Simulation summary

ruthenium aluminide (RuAl) [Pm-3m], Ru-site W (WRu) by LAK + defect scattering theory (remark: not checked against measurements) → dilute-limit defect resistivity per at.% 6.18 μΩ cm per at.%
O vacancy near the interface of amorphous Al2O3 on the (001) surface of bixbyite In2O3, 4.7 Å into the bixbyite In2O3 from interface 1, total charge +1, reaction: H in the O vacancy → the vacancy + H on a nearby anion by r2SCAN + harmonic transition-state theory (remark: one path at one site in one model; only H's modes are counted; no tunnelling; not checked against measurements) → forward H/D kinetic isotope effect at 125 °C 1.6, forward H/D kinetic isotope effect at 400 °C 1.5, kr,H/kr,D at 125 °C 5.3, kr,H/kr,D at 400 °C 2.8
bare InP (001) slab with a mixed-dimer 2×4 reconstruction, reaction H2O(g) → OH* + H* (dissociative adsorption; OH goes to the In atom and H to the P atom) at the two atoms of one dimer (bare In and bare P), A = 2.77 nm² per surface cell by r2SCAN+rVV10 (remark: not checked against measurements) → E_ads of the unreacted molecule (negative = bound) -0.63 eV, reaction energy from separated reactants to product -0.48 eV
gas-phase reaction In(tBu)3 → InH(tBu)2 + Me2C=CH2 by transition-state theory on r2SCAN-D4//PBE0-D3(BJ) (remark: not checked against measurements) → log10 of the high-pressure-limit rate constant in s⁻¹ at 200 °C -2.1, log10 of the high-pressure-limit rate constant in s⁻¹ at 300 °C 0.6, log10 of the high-pressure-limit rate constant in s⁻¹ at 400 °C 2.4
(001)Si/HfSiO4 structure, O atom (bonded to 2 Si at 1.64 to 1.65 Å with an angle of 141°; 4.1 Å from the defect's centre; 0.1 Å into the Si from the interface) at a Si dangling bond (backed by three Si) (charge 0; spin moment 1 μB; 0.7 Å into the Si from the interface) in a stack by r2SCAN ΔSCF on HSE06 geometries (remark: atoms' shifts narrowly missed their lab check; one small model of the interface; the mean of any spin-split line) → XPS binding-energy shift of O 1s from the same atom's defect-free value 0.01 eV
the reaction Ti(CH3)2* + H* → Ti(CH3)* + CH4* on N/Ti-terminated TiN(100) by r2SCAN+rVV10//rev-vdW-DF2 (remark: the same calculation in rev-vdW-DF2 missed its lab check; a lower minimum lies just before the saddle; only an estimate, as no saddle converged) → activation energy relative to the separately adsorbed reactants 0.66 eV
reaction Rh(acac)(CO)2* + H* → Rh(CO)2* + Hacac* on Rh(111) precovered with 10.2 H per nm², 1.57 nm² cell, Hacac: acetylacetone (enol), acac: acetylacetonate by RPBE//rev-vdW-DF2 (remark: the barrier may be too low, as DFT didn't follow the whole path; DFT didn't follow the whole path) → activation energy relative to the separately adsorbed reactants 1.80 eV
amorphous InGaZnO4, O atom (neighbours In at 2.13 Å (which has 5 O), Ga at 2.17 Å (5 O), In at 2.21 Å (5 O), In at 2.25 Å (6 O); 2.35 Å from the defect) at an O vacancy (charge +2; the missing O was bonded to 3 In and 1 Zn; nearest metals In at 2.2 Å, In at 2.4 Å, Zn at 2.5 Å, In at 2.5 Å and Zn at 3.1 Å) by LAK with a full core hole on r2SCAN geometries (remark: such values missed their lab check; a learned potential made the glass) → O K-edge onset energy relative to that of the same atom in the defect-free cell -0.47 eV, centre-of-gravity shift of the O K-edge absorption spectrum with respect to the same atom in the defect-free cell -0.54 eV
hydrogen interstitial defect in amorphous In-Ga-Zn oxide of metal composition In:Ga:Zn = 1:3:2, model 7 (168 atoms/cell) by DD-PBE0 + transition-state theory with r2SCAN prefactors (remark: a learned potential made the glass; the activation energy is too high, to judge by measurements) → log D (base 10, D in cm²/s) at 100 °C with EF pinned at the CBM and trapping in the -1 charge state -24.2, log D (base 10, D in cm²/s) at 200 °C with EF pinned at the CBM and trapping in the -1 charge state -19.3, log D (base 10, D in cm²/s) at 300 °C with EF pinned at the CBM and trapping in the -1 charge state -16.1, log D (base 10, D in cm²/s) at 400 °C with EF pinned at the CBM and trapping in the -1 charge state -13.9
MoOCl4 adsorbed on O-precovered Mo(110) with 5.3 O atoms per nm², in-plane cell area 1.12 nm² by r2SCAN+rVV10//rev-vdW-DF2 (remark: the same calculation in rev-vdW-DF2 missed its lab check on clean surfaces; the layer rearranges into a higher form than its reference, and a lower one may exist; an adsorbed state may be short-lived; it may split as it lands) → Ead (negative = bound) -5.67 eV, change in adsorption energy relative to the clean surface (positive = weaker binding) 1.13 eV
regular Ga–O bond near the interface between amorphous In3GaZn2O8 and amorphous Al2O3 on top of it, 0.4 Å into the amorphous Al2O3 from interface 1, total charge 0, reaction: Ga-O + NH3 → Ga-NH2 + H-O by RPBE (remark: one path at one site in one model; the products have a lower arrangement; not checked against measurements) → final-state energy on the reaction path, measured from the unreacted neutral site and isolated NH3 2.86 eV
aqueous H2O2 etch step on an oxidized Ge nitride surface (cluster Ge(OH)3-NH2, Ge-N bond broken, O-O bond kept), extra explicit waters: 3, etchant: 1 M, mechanism: associative, path: alternative to the lowest found by PBE0-D3(BJ)/SMD//B3LYP-D4 (remark: this method missed its lab check) → overall free-energy barrier ΔG‡ (25 °C, largest climb from the reactants or any earlier minimum) 41.1 kJ mol⁻¹
the gas-phase dissociative ionization e⁻ + WOBr2 → WBr2⁺ + O + 2 e⁻ by PBE0-D3(BJ)//ωB97X-D3(BJ) (remark: not checked against measurements; a ground state's spin is unsure) → thermochemical threshold at 0 K 15.34 eV
V_Si near the fully strained Si0.5Ge0.5/Si(001) heterointerface, 3.4 Å into Si from interface 1, 4-fold Si-coordinated site by HSE06 (remark: one site in one model; one charge is only metastable; this method missed its lab check) → trap energy ET − Ev in Si0.5Ge0.5 band-edge reference, vertical transition +1 → 0 -0.15 eV, E_rel (q: +1 → 0, after the vertical transition) 0.16 eV, total mass-weighted displacement, +1/0 7.5 amu^½ Å
pyrite-type PtBi2 [Pa-3], r2SCAN structure by HSE06 (remark: without dispersion, so weakly bound layers or chains may lie too far apart) → specific Sharvin conductance, (001) plane 0.245 ×10¹⁵ S/m², specific Sharvin conductance, (110) plane 0.241 ×10¹⁵ S/m², specific Sharvin conductance, (111) plane 0.239 ×10¹⁵ S/m²
Br⁻ + PBr2⁺ ion-pair channel of gas-phase PBr3 under electron impact by r2SCAN-D4//ωB97X-D3(BJ) (remark: not checked against measurements) → thermochemical threshold at 0 K 7.71 eV